At the PET-MAD-S 1.6 (machine-learned potential) level, a Si_{Ti}[0] center in ZrTiSi [P31m, #157] (27-atom cell, from the pure elements) shows a defect formation energy of 0.66 eV.

At the r2SCAN+rVV10 level, a V_{O}[0] center (site 2 of 4) in WRuIr2O8 [Cmm2, #35] (24-atom cell, from the pure elements) (remark: doubtful: it includes the strain energy of another functional's geometry) shows a defect formation energy of 3.79 eV.

According to DFT-PBEsol, a Mg_{i}[0] center in Ti6Rh7Al16 [Fm-3m, #225] (29-atom cell, from the pure elements) has a defect formation energy of -0.16 eV.

At the PET-OMat-S (machine-learned potential) level, a C_{i}[0] center in disilicon carbide [P2/m, #10] (24-atom cell, Si-rich) shows a defect formation energy of 1.64 eV.

According to DFT (r2SCAN), a neutral S-on-Te antisite in ZrPtS3Te [P3m1] (24-atom cell, from the pure elements) (remark: doubtful: it includes the strain energy of another functional's geometry) has a defect formation energy of -0.40 eV.

According to BEEF-vdW, a neutral La-on-Au antisite (site 2 of 3) in LaAu6 [C2/c] (28-atom cell, Au-rich) (remark: doubtful: it includes the strain energy of another functional's geometry) has a defect formation energy of 2.71 eV.

At the PET-OMat-S (machine-learned potential) level, a Fe_{Ga}[0] center in Fe3Ga [Pm-3n, #223] (32-atom cell, Ga-rich) shows a defect formation energy of 0.74 eV.

At the SevenNet-l3i5 (machine-learned potential) level, a Sc_{Pt}[0] center in ScHfPt [Pnma, #62] (24-atom cell, from the pure elements) shows a defect formation energy of 4.06 eV.

At the hybrid DFT (HSE06) level, a V_{Sn}[0] center in Sr3Ru4Sn4 [I-42m, #121] (33-atom cell, from the pure elements) (remark: doubtful: it includes the strain energy of another functional's geometry) shows a defect formation energy of 3.06 eV.

At the PET-MAD-S 1.6 (machine-learned potential) level, a V_{Pt}[0] center in MgScPtCu [F-43m, #216] (32-atom cell, from the pure elements) shows a defect formation energy of 2.88 eV.

According to hybrid DFT (HSE06), an Al_{Co}[0] center in Co2AlGe [Fm-3m, #225] (32-atom cell, from the pure elements) (remark: doubtful: it includes the strain energy of another functional's geometry) has a defect formation energy of 1.97 eV.

At the DFT-PBEsol level, an Ag_{Te}[0] center (4-fold site) in ScAgTe2 [R3m, #160] (28-atom cell, from the pure elements) shows a defect formation energy of 3.00 eV.

At the hybrid DFT (HSE06) level, a V_{Sc}[0] center in Sc2ZrCoCu2Al3 [Amm2, #38] (36-atom cell, from the pure elements) (remark: doubtful: it includes the strain energy of another functional's geometry) shows a defect formation energy of 3.57 eV.

At the MACE-MPA-0 (machine-learned potential) level, a V_{In}[0] center in Y6FeIn2 [P-62m, #189] (27-atom cell, from the pure elements) shows a defect formation energy of 2.14 eV.

At the DFT-PBEsol level, a V_{Sc}[0] center (11-fold site) in Sc5Ga2Si [Fmmm, #69] (32-atom cell, from the pure elements) (remark: doubtful: it relaxed to a cell whose proportions differ from the given one's by over 8%) shows a defect formation energy of 2.12 eV.

According to optB86b-vdW, a V_{Al}[0] center in Hf2RhAl3 [R-3m, #166] (24-atom cell, from the pure elements) (remark: doubtful: it includes the strain energy of another functional's geometry) has a defect formation energy of 2.57 eV.

At the DFT-PBEsol level, a V_{Zr}[0] center in ZrNi6Al [P4/mmm, #123] (32-atom cell, from the pure elements) shows a defect formation energy of 4.79 eV.

According to DFT (r2SCAN), a neutral N vacancy (site 1 of 6) in ScAlN2 [Cm] (36-atom cell, from the pure elements) has a defect formation energy of 4.51 eV.

At the SevenNet-l3i5 (machine-learned potential) level, a neutral Yb-on-Zn antisite (site 2 of 3) in YbZn11 [I41/amd] (24-atom cell, Yb-rich) shows a defect formation energy of 0.51 eV.

According to PET-OMat-S+D3(BJ) (machine-learned potential), a Se_{Au}[0] center in LiLa2AuO2Se2 [P-4m2, #115] (32-atom cell, from the pure elements) has a defect formation energy of 1.29 eV.

According to DFT (LDA), a V_{P}[0] center (next to 3 Al and 1 In) in In2AlPAs2 [P3m1, #156] (48-atom cell, from the pure elements) (remark: doubtful: it includes the strain energy of another functional's geometry) has a defect formation energy of 3.22 eV.

At the hybrid DFT (HSE06) level, a Pd_{i}[0] center in Sr2Ca6IrPd [Fm-3m, #225] (30-atom cell, from the pure elements) (remark: doubtful: it includes the strain energy of another functional's geometry) shows a defect formation energy of -1.02 eV.

At the hybrid DFT (HSE06) level, a neutral Cu interstitial in MnIn2SnO6 [R-3] (30-atom cell, from the pure elements) (remark: not the ground state; doubtful: it includes the strain energy of another functional's geometry) shows a defect formation energy of 2.55 eV.

According to MACE-MPA-0 (machine-learned potential), an O_{i}[0] center in ordered HgS0.125Te0.875 [Fmm2, #42] (32-atom cell, from the pure elements) has a defect formation energy of -0.58 eV.